NbVNi$_{2}$B$_{2}$ (space group Pmn2$_{1}$) by HSE => calculated band-gap energy 0.00 eV
LiLaSiO$_{4}$ (space group P2$_{1}$/c) by HSE => calculated band-gap energy 6.72 eV
K$_{2}$Hg(NO$_{3}$)$_{4}$ (space group I-42m) by r2SCANh => calculated band-gap energy 4.61 eV
AgBiTe$_{2}$ (space group R-3m), start: HSE06 by GW (G0W0@HSE06) => calculated band-gap energy 0.29 eV; vs expt.: AgBiTe2 (rocksalt (B1), Fm-3m): band gap 0.3 eV
MnBe3 (space group Pm-3m) by LDA => calculated band-gap energy 0.00 eV
LaB$_{2}$O$_{4}$Cl (space group P-1) by GGA-PBE => calculated band-gap energy 4.20 eV
SnVO(PO$_{4}$) (space group P-1) by r²SCAN => calculated band-gap energy 0.42 eV
LiInGe (space group P63mc) by r²SCAN => calculated band-gap energy 0.00 eV